Simulation summary

When Hg2Cs2Br2I3Cl (Pm, no. 6) (uniaxially strained by +0.8% along [001]) is calculated with r2SCAN (remark: doubtful), the orientationally averaged effective hole mass (harmonic average) is 1.997 m_e.